DFT results

orthorhombic Te$_2$SO$_7$(010) grown on trigonal CaMg$_2$Sb$_2$(10$\bar{1}$1) by r²SCAN+rVV10 => work of separation 0.295 J/m², shortest distance across the interface 2.05 Å, interfacial dipole 0.660 eV
Fm-3m GeTe(111) on F-43m InP(111)B, fit 3 by r²SCAN+rVV10 => work of separation 0.914 J/m², shortest distance across the interface 2.38 Å, interfacial dipole -0.0703 eV
P21/c La2SiO5(010) on F-43m ZnTe(110) by r²SCAN+rVV10 => work of separation 0.637 J/m², shortest distance across the interface 1.89 Å, interfacial dipole -0.314 eV
bcc Na(111) grown on rhombohedral Sb(0001) by r²SCAN+rVV10 => work of separation 0.716 J/m², shortest distance across the interface 2.88 Å, work function of Na minus that of Sb -1.65 eV
F-43m BN(110) on Fm-3m ZrO2(110) by r²SCAN+rVV10 => work of separation 2.42 J/m², shortest distance across the interface 1.53 Å, interfacial dipole 2.78 eV
WC-type MoP(10$\bar{1}$0) grown on orthorhombic NiSi(001), fit 2 by r²SCAN+rVV10 => work of separation 2.70 J/m², shortest distance across the interface 2.22 Å, work function of MoP minus that of NiSi 0.876 eV
trigonal CaMg$_2$Sb$_2$(0001) grown on cubic InP(111)B, fit 2 by r²SCAN+rVV10 => work of separation 1.12 J/m², shortest distance across the interface 2.52 Å, interfacial dipole -0.811 eV
TiSi$_2$(021) (Cmcm) grown on hexagonal LaBr$_3$(10$\bar{1}$0) by r²SCAN+rVV10 (remark: this method failed a lab check: work of separation) => work of separation 0.229 J/m²
P-3m1 TiSe2(0001) on P-4m2 AlInAs2(100) [zincblende (110)] by r²SCAN+rVV10 (remark: this method failed a lab check: work of separation) => work of separation 0.264 J/m²
P4/mbm Ta3B2(110) on Fm-3m NbN(100) by r²SCAN+rVV10 => work of separation 3.60 J/m², shortest distance across the interface 2.11 Å, work function of Ta$_3$B$_2$ minus that of NbN 1.75 eV
TiN(001) on a Nb-terminated 211 MAX-type Nb$_2$AlC(0001) substrate by r²SCAN+rVV10 => work of separation 2.99 J/m², work of adhesion W$_{ad}$ (at most 2γ_metal) 2.99 J/m², contact angle 47.4 °, interfacial separation 2.20 Å
orthorhombic Ge$_2$ON$_2$(010) grown on rhombohedral IrF$_3$(10$\bar{1}$1), fit 2 by r²SCAN+rVV10 => work of separation 1.76 J/m², shortest distance across the interface 1.89 Å, interfacial dipole -0.887 eV